Simulation summary

MgNiPt2 (Cmmm) was studied in r2SCAN, where its field gradient Vzz (Pt) equals 17.0 ×10²¹ V/m² and its field gradient's asymmetry (Pt) equals 0.30.

Within r2SCAN+rVV10, TlHgSnBr5 (C2/c) is found to have a field gradient Vzz (Hg) of -10.0 ×10²¹ V/m², a field gradient's asymmetry (Hg) of 0.09, a quadrupole coupling size (Hg) of 93.7 MHz and a highest NQR line (Hg) of 46.9 MHz.

Within r2SCAN, Ti2Mn2CoIrSi2 (P-4m2) is found to have a field gradient Vzz (Ir) of 1.81 ×10²¹ V/m², a field gradient's asymmetry (Ir) of 0.00, a quadrupole coupling size (Ir) of 35.7 MHz and a highest NQR line (Ir) of 17.8 MHz.

Within r2SCAN, YIrB4 (Pbam) is found to have a field gradient Vzz (Ir) of 1.45 ×10²¹ V/m², a field gradient's asymmetry (Ir) of 0.53, a quadrupole coupling size (Ir) of 28.7 MHz and a highest NQR line (Ir) of 15.0 MHz.

Zr5Au3 (P6_3/mcm) was studied in r2SCAN, where its field gradient Vzz (Au) equals 21.5 ×10²¹ V/m², its field gradient's asymmetry (Au) equals 0.28, its quadrupole coupling size (Au) equals 284 MHz and its highest NQR line (Au) equals 144 MHz.

PtCuAu2 (P4/mmm) was studied in r2SCAN, where its field gradient Vzz (Pt) equals -6.08 ×10²¹ V/m² and its field gradient's asymmetry (Pt) equals 0.00.

Ir2Te3 (R-3c) was studied in r2SCAN, where its field gradient Vzz (Ir) equals 4.38 ×10²¹ V/m², its field gradient's asymmetry (Ir) equals 0.00, its quadrupole coupling size (Ir) equals 86.4 MHz and its highest NQR line (Ir) equals 43.2 MHz.

Within r2SCAN, RhPtZnIn (Pmmm) is found to have a field gradient Vzz (Pt) of 20.6 ×10²¹ V/m² and a field gradient's asymmetry (Pt) of 0.19.

La5Ir2O12 (C2/m) was studied in r2SCAN, where its field gradient Vzz (Ir) equals -13.2 ×10²¹ V/m², its field gradient's asymmetry (Ir) equals 0.24, its quadrupole coupling size (Ir) equals 261 MHz and its highest NQR line (Ir) equals 132 MHz.

Within r2SCAN, Co4Ni15Ir (P4/mmm) is found to have a field gradient Vzz (Ir) of -3.88 ×10²¹ V/m², a field gradient's asymmetry (Ir) of 0.00, a quadrupole coupling size (Ir) of 76.6 MHz and a highest NQR line (Ir) of 38.3 MHz.

Ni2PtSi (Fmmm) was studied in r2SCAN, where its field gradient Vzz (Pt) equals -18.8 ×10²¹ V/m², its field gradient's asymmetry (Pt) equals 0.17 and its field gradient Vzz (Si) equals 1.34 ×10²¹ V/m².

Within r2SCAN, La3RhIrPtSn3 (P-6) is found to have a field gradient Vzz (Ir) of 46.7 ×10²¹ V/m², a field gradient's asymmetry (Ir) of 0.00, a quadrupole coupling size (Ir) of 922 MHz, a highest NQR line (Ir) of 461 MHz, a field gradient Vzz (Pt) of 43.4 ×10²¹ V/m² and a field gradient's asymmetry (Pt) of 0.00.

Ca2Ni4IrSb3 (P-4m2) was studied in r2SCAN, where its field gradient Vzz (Ir) equals 2.68 ×10²¹ V/m² and its field gradient's asymmetry (Ir) equals 0.00.

Cs3NaHg2Cl8 (P-3m1) was studied in r2SCAN+rVV10, where its field gradient Vzz (Hg) equals -20.2 ×10²¹ V/m² and its field gradient's asymmetry (Hg) equals 0.00.

Sr2IrZn3Ga4 (P-4m2) was studied in r2SCAN, where its field gradient Vzz (Ir) equals -7.23 ×10²¹ V/m² and its field gradient's asymmetry (Ir) equals 0.00.

Cs2RbHg2Br7 (I4/mmm) was studied in r2SCAN+rVV10, where its field gradient Vzz (Hg) equals -5.32 ×10²¹ V/m², its field gradient's asymmetry (Hg) equals 0.00, its quadrupole coupling size (Hg) equals 49.8 MHz and its highest NQR line (Hg) equals 24.9 MHz.

Within r2SCAN, BaCaLa2Pt (P4/mmm) is found to have a field gradient Vzz (Pt) of -41.6 ×10²¹ V/m² and a field gradient's asymmetry (Pt) of 0.00.

Within r2SCAN+rVV10, C20H12Cl2HgN2 (P2/c) is found to have a field gradient Vzz (Hg) of -31.4 ×10²¹ V/m² and a field gradient's asymmetry (Hg) of 0.30.

ZrAuZn2 (Cmcm) was studied in r2SCAN, where its field gradient Vzz (Au) equals 11.2 ×10²¹ V/m² and its field gradient's asymmetry (Au) equals 0.59.

Cs3AuSe2 (R-3c) was studied in r2SCAN+rVV10, where its field gradient Vzz (Au) equals -53.8 ×10²¹ V/m² and its field gradient's asymmetry (Au) equals 0.00.

Within r2SCAN, Y4PtAg3 (P4/mmm) is found to have a field gradient Vzz (Pt) of -3.61 ×10²¹ V/m² and a field gradient's asymmetry (Pt) of 0.00.

Ag4AuAl (Cmmm) was studied in r2SCAN, where its field gradient Vzz (Au) equals -10.2 ×10²¹ V/m², its field gradient's asymmetry (Au) equals 0.19, its quadrupole coupling size (Au) equals 135 MHz and its highest NQR line (Au) equals 68.1 MHz.

Within r2SCAN, SrIr3Sn2 (P6/mmm) is found to have a field gradient Vzz (Ir) of 8.10 ×10²¹ V/m² and a field gradient's asymmetry (Ir) of 0.07.

BaAuSn3 (I4mm) was studied in r2SCAN, where its field gradient Vzz (Au) equals -3.39 ×10²¹ V/m² and its field gradient's asymmetry (Au) equals 0.00.

K2HgPo2 (Ibam) was studied in r2SCAN+rVV10, where its field gradient Vzz (Hg) equals -1.87 ×10²¹ V/m² and its field gradient's asymmetry (Hg) equals 0.91.

Y5IrPd2 (Pbam) was studied in r2SCAN, where its field gradient Vzz (Ir) equals -25.6 ×10²¹ V/m², its field gradient's asymmetry (Ir) equals 0.18, its quadrupole coupling size (Ir) equals 505 MHz and its highest NQR line (Ir) equals 254 MHz.

Within r2SCAN, CaIrGa5 (P4/mmm) is found to have a field gradient Vzz (Ir) of 2.90 ×10²¹ V/m² and a field gradient's asymmetry (Ir) of 0.00.

HgCrPoO6 (C2/c) was studied in r2SCAN, where its field gradient Vzz (Hg) equals -65.8 ×10²¹ V/m², its field gradient's asymmetry (Hg) equals 0.25, its quadrupole coupling size (Hg) equals 616 MHz, its highest NQR line (Hg) equals 311 MHz and its field gradient's asymmetry (Cr) equals 0.14.

Within r2SCAN, La2Mg4NiPt (Amm2) is found to have a field gradient Vzz (Pt) of 33.0 ×10²¹ V/m² and a field gradient's asymmetry (Pt) of 0.61.

Within r2SCAN, AgHg6F12 (R-3) is found to have a field gradient Vzz (Hg) of -5.43 ×10²¹ V/m², a field gradient's asymmetry (Hg) of 0.82, a quadrupole coupling size (Hg) of 50.8 MHz and a highest NQR line (Hg) of 28.1 MHz.

K3Hg2SbO6 (C2/m) was studied in r2SCAN, where its field gradient Vzz (Hg) equals -52.7 ×10²¹ V/m², its field gradient's asymmetry (Hg) equals 0.19, its quadrupole coupling size (Hg) equals 493 MHz and its highest NQR line (Hg) equals 248 MHz.

Within r2SCAN+rVV10, Rb3AuAt2 (Immm) is found to have a field gradient Vzz (Au) of 1.74 ×10²¹ V/m², a field gradient's asymmetry (Au) of 0.16, a quadrupole coupling size (Au) of 23.0 MHz and a highest NQR line (Au) of 11.5 MHz.